Computed values

silicon (100) surface, initially bare with p(2×2) buckled dimers, after adsorption of 0.8 × 10¹⁴ HF molecules/cm², 1.18 nm^2 surface supercell; r2SCAN+rVV10 (remark: from a provisional projection); average back-bond ICOHP to Si before surface modification (bonds that stay intact, surface Si that receives 1 added F): -5.43 eV; ⟨ICOHP⟩ of intact Si–Si backbonds, after modification, surface Si with 1 added F: -5.47 eV